With r2SCAN+U, we obtain for orthorhombic O3ScV in Pnma, No. 62 a density of states effective mass for electrons of 10 m0, a 300 K effective density of conduction-band states N_C of 8.3e+20 per cm³, a gap to the next-higher conduction band in the same spin channel of 0.17 eV, a hole eff. mass of 10 m0, a valence-band density-of-states effective mass of 21 m0 and a VB effective density of states at 300 K of 2.4e+21 per cm³.
Calculations on orthorhombic CsF6GaMn in Imma, No. 74 with r2SCAN+U yield a density of states effective mass for electrons of 0.52 m0, a 300 K effective density of conduction-band states N_C of 9.3e+18 per cm³, a gap to the next-higher conduction band in the same spin channel of 1.89 eV, a valence-band density-of-states effective mass of 21 m0, a VB effective density of states at 300 K of 2.5e+21 per cm³ and a splitting between the top valence band and the next same-spin band of 0.36 eV.